rev-vdW-DF2 gives Fe2Co3Ni3 [Pmmm] (remark: doubtful: it includes the strain energy of another functional's geometry) a heat of formation of -0.04 eV atom⁻¹.
PET-OMat-S (machine-learned potential) predicts that ZrTa3Si4 [Pmm2] has a heat of formation of -0.31 eV atom⁻¹.
DFT-r2SCAN gives the Cr-Fe-Co-Zn compound CrFeCoZn [F-43m] (remark: doubtful: it includes the strain energy of another functional's geometry) a heat of formation of 0.14 eV atom⁻¹.
vdW-DF-C09 predicts that InBN2 [Amm2] (remark: doubtful: it includes the strain energy of another functional's geometry) has a heat of formation of -0.42 eV atom⁻¹.
rVV10 predicts that GeCr2SiS6 [R3] (remark: not the ground state) has a heat of formation of -0.65 eV atom⁻¹.
DFT-PBE gives Cd7ZnS4Te4 [R3m] a heat of formation of -0.48 eV atom⁻¹.
DFT-PBEsol gives TaVWN3 (tantalum vanadium tungsten nitride) [Amm2] a heat of formation of -1.02 eV atom⁻¹.
DFT-PBE predicts that La2PdNiSi4 (lanthanum palladium nickel silicide) [Amm2] (remark: doubtful: it includes the strain energy of another functional's geometry) has a heat of formation of -0.67 eV atom⁻¹.